According to rVV10, the neutral H interstitial in RuPb3O6 [Cmc21, orthorhombic] (40-atom simulation cell, with respect to the elemental phases) has an E_form of -0.46 eV.

According to SG4, a neutral Zr monovacancy in ZrNiGe2 [P4/nmm, tetragonal] (32-site supercell) has a density of states within about 0.4 eV of the Fermi energy of 0.629 states/eV per atom.

At the hybrid DFT (HSE06) level, In at the Sn position in SnSi3CGe3 [R3m, rhombohedral] (1/4 substitution) shows a density of states within about 0.4 eV of the Fermi energy of 0.100 states/eV per atom.

According to DFT (r2SCAN), NiPd2Cd4 [I4/mmm] has a V/N of 17.0 Å³/atom.